DFT results

P6₃/mmc Mg(0001) on a Fm3̄m LiF(100) substrate was studied in r²SCAN+rVV10, where its shortest film–substrate distance equals 3.11 Å and its dipole-induced potential shift at the interface equals 0.718 eV.

Within r²SCAN+rVV10, Fm3̄m BaSe(100) on a Fdd2 PtF₄(010) substrate is found to have a shortest film–substrate distance of 2.52 Å.